First-principles data

When BaBrCl (Pnma) is measured, the density is 4.5 g/cm³ (Eu-doped). Calculations on cotunnite-type BaBrCl with r2SCAN+rVV10 yield a ρ$_{calc}$ of 4.54 g/cm3, an E$_{compound}$ − E$_{competing}$ phases of -21 meV per atom and a cohesive energy of the solid of 4.50 eV atom⁻¹.
With r2SCAN meta-GGA, we obtain for Pr4PtP3 in Pm-3m a ρ$_{calc}$ of 6.65 g/cm3, an E$_{compound}$ − E$_{competing}$ phases of 111 meV per atom and a density of states at the Fermi level of 0.69 per eV per atom.
With r2SCAN meta-GGA, we obtain for NaLaTi2O6 in P21/m a ρ$_{calc}$ of 4.80 g/cm3, an E$_{compound}$ − E$_{competing}$ phases of 29 meV per atom and a cohesive energy of the solid of 6.43 eV atom⁻¹.
Calculations on Rh$_4$Hg$_2$B$_3$ in Amm2 with r2SCAN+rVV10 yield a ρ$_{calc}$ of 11.91 g/cm3, an E$_{compound}$ − E$_{competing}$ phases of 60 meV per atom, a cohesive energy of the solid of 5.11 eV atom⁻¹ and a density of states at the Fermi level of 0.25 per eV per atom.